DFT results

crystal & symmetry & method & atomic volume [Å3/atom] \\
\hline
V$_3$Rh$_2$ & C2/c & DFT-PBEsol & 13.2 \\
YSc$_2$GaC & P4/mmm & DFT-r2SCAN & 19.5 \\
NbAu$_6$Ag & C2/m & DFT-r2SCAN & 17.5 \\
Hg$_2$Sn$_4$Se$_5$Te & P3m1 & OFR2 & 25.9 \\